Computed values

| Crystal | Theory | Remark | Result |
|---|---|---|---|
| Ni (001) coating on ZnWO4 (010) | r2SCAN+rVV10 | - | film–substrate separation 1.75 angstrom |
| orthorhombic TaB (010) deposited on cubic Ag2MoO4 (110) | r2SCAN+rVV10 with HSE06 band edges | this method failed a lab check: a barrier's change between two metals on one substrate | Schottky barrier Φn 1.32 eV; Schottky barrier Φp 2.17 eV |
| tetragonal CdZnTe2 (100) [zincblende (110)] deposited on hexagonal BaTiSi3O9 (0001) | r2SCAN+rVV10 with HSE06 band edges | - | band offset VBM(CdZnTe2) − VBM(BaTiSi3O9) 2.56 eV; band offset CBM(CdZnTe2) − CBM(BaTiSi3O9) -0.976 eV |
| rhombohedral KPrTe2 (0001) deposited on TiO2 (101) [P42/mnm] | r2SCAN+rVV10 with HSE06 band edges | 4f levels left out | band offset VBM(KPrTe2) − VBM(TiO2) 3.13 eV; band offset CBM(KPrTe2) − CBM(TiO2) 1.36 eV |